Calculated properties

MgZn2 (C2/c)
functional: DFT-PBEsol
electronic density of states near the Fermi level (within about 0.2 eV): 0.253 states/eV per atom

I2Br (C2), ε_[100] = +0.5%, uniaxial
functional: SOGGA
remark: doubtful
reciprocal of the direction-averaged inverse hole effective mass: 0.970 mₑ

Hf3Ta4TiSi4 (Amm2), -1% (001) biaxial strain
functional: DFT-PBEsol
cell volume per atom: 16.3 Å3/atom

Ag2CuSn (P4/mmm)
functional: DFT-r2SCAN
bulk modulus B_0: 98 GPa

Y3CuO6 (P-1)
functional: DFT-r2SCAN
θ_D from the mean sound velocity: 500.4 K

AlHfTaO6 (P42nm), constrained to the AlGeTaO6 lattice
functional: G0W0+BSE
binding energy of the first direct exciton: 0.627 eV
index of refraction n at a wavelength of 589 nm accounting for electron-hole attraction: 2.107

Nb6MoPd (Cmmm), under 6 GPa
functional: r2SCAN-L
electronic density of states near the Fermi level (within about 0.2 eV): 0.779 states/eV per atom

NiAg (Pmma), spins antiparallel between neighbouring (100) planes
functional: DFT-HSE06
net magnetization: 0.00 μ_B/atom

NaAuSe (Cmcm)
functional: DFT (LDA)
remark: doubtful: it relaxed to a cell whose proportions differ from the given one's by over 8%
cell volume per atom: 22.7 Å3/atom

C6H3F5O3Se (P-1), at 0.5 GPa
functional: rVV10
remark: without LO-TO splitting
highest optical phonon frequency at Γ: 3237 1/cm

HfTiVSe6 (P3m1)
functional: PBEsol+DMFT
largest screened d-shell local moment in the paramagnetic phase: 1.124 μB
largest equal-time local magnetic moment of any d shell: 2.087 μB
effective mass enhancement: 1.939

NaFeAlH6 (P312), +0.75% biaxial strain in the (0001) plane
functional: DFT-HSE06
cell volume per atom: 9.1 Å3/atom

HgCd3Se3Te (P3m1), on the lattice of HgZn3Se3Te
functional: DFT-HSE06
calculated energy gap: 0.65 eV

Hg6TeS5 (P31m)
functional: Stillinger-Weber (force field)
bulk modulus B_0: 63 GPa

Sn5SiGe6 (P3m1)
functional: DFT-r2SCAN
cell volume per atom: 27.5 Å3/atom

PN2Cl5 (P1), under 1.5 GPa
functional: GW (G0W0@HSE06)
calculated energy gap: 6.54 eV

Sr2Mo2CP2 (C2/m), +2% (100) biaxial strain
functional: MGGAC
electronic density of states near the Fermi level (within about 0.2 eV): 0.681 states/eV per atom

AuAgPd2In2 (P3m1)
functional: OFR2
electronic density of states near the Fermi level (within about 0.2 eV): 0.386 states/eV per atom

MgPbSe2 (P4/mmm)
functional: DFT-PBEsol
remark: without LO-TO splitting
highest optical phonon frequency at Γ: 135 1/cm

Ta7Co6 mu phase, under 3 GPa
functional: TM
electronic density of states near the Fermi level (within about 0.4 eV): 1.006 states/eV per atom

C23H12F3NO6S4 (P-1)
functional: HSE06+D3(BJ)
calculated lowest direct bandgap: 1.801 eV

Ca2Ga2O5 (Ima2), ε = +2.4% along [010], all other strain components zero
functional: DFT-r2SCAN
mean nearest-neighbour distance: 1.996 angstrom
d_min(Ga–first shell): 1.835 angstrom
longest center-to-vertex distance in the Ga coordination polyhedron: 2.109 angstrom

MgFe2Pd9 (I4/mmm), I4/mmm atomic arrangement with 67% mixed pairs
functional: EAM (force field)
cell volume per atom: 14.7 Å3/atom

CaAu2Si2 (I4/mmm)
functional: DFT-HSE06
remark: doubtful: it includes the strain energy of another functional's geometry
formation energy: -0.46 eV atom⁻¹

TiMo6 (Fmmm)
functional: PET-OMAD-S (machine-learned potential)
VRH shear modulus G: 77.54 GPa
isotropic Young's modulus in the Voigt–Reuss–Hill (VRH) scheme: 209.0 GPa
ν_VRH: 0.348
longitudinal wave velocity of the polycrystalline aggregate: 5.871 km s⁻¹
S-wave velocity of the polycrystalline material: 2.836 km s⁻¹
θ_D from the mean sound velocity: 381.9 K

Ni12AlP3 (P4/mmm), -1.6% (100) biaxial strain
functional: DFT-r2SCAN
cell volume per atom: 10.3 Å3/atom

Fe3Pb2 (R-3m)
functional: DFT-PBEsol
cell volume per atom: 16.7 Å3/atom

W2Ti (Cmcm)
functional: DFT-HSE06
electronic density of states near the Fermi level (within about 0.2 eV): 0.707 states/eV per atom

FeCoPd5 (R3m)
functional: PET-OMat-S (machine-learned potential)
cell volume per atom: 14.4 Å3/atom

TiTaCo6 (Fm-3m)
functional: DFT-HSE06
remark: doubtful: it includes the strain energy of another functional's geometry
formation energy: 0.20 eV atom⁻¹

Ti2CN (C2/m), ε_[100] = -1.5%, uniaxial
functional: DFT-PBEsol
electronic density of states near the Fermi level (within about 0.2 eV): 0.309 states/eV per atom
energy relative to the unstrained structure: 3.520 meV atom⁻¹
uniaxial normal stress (compression negative): -7.257 GPa

LiCu3 (Pm-3m), constrained to the AuCu3 lattice
functional: DFT-PBEsol
bulk modulus B_0: 59 GPa